- InAs–GaAs alloy (47% GaAs) doped with Zn to 10^19.3 cm⁻³, grown at 600 °C, anion share 0.9 and a hydrogen partial pressure of 10^−1 bar, with a post-growth anneal at 400 °C: HSE (33% exact exchange) with PBEsol spin-orbit shift acceptor ionisation energy 0.0198 eV
- Mg-doped CuScO2 (10^16 cm⁻³) grown at 1100 °C with an anion share of 1 and a Cu share of 0.5: VASP (PBEsol) acceptor ionisation energy 0.256 eV
- GeO2, doped with 10^15.1 cm⁻³ Ga, grown at 950 °C with anion share 1 and 10^0 bar of hydrogen, annealed at 950 °C: HSE (33% exact exchange) with charged-cell correction (remark: hydrogen from H2 or its compound with the anion, whichever gives it the lower chemical potential) acceptor ionisation energy 0.682 eV
- Ge, doped with 10^19.75 cm⁻³ Ga, grown at 800 °C: HSE (25% exact exchange in Si, 33% in Ge) acceptor ionisation energy 0.00983 eV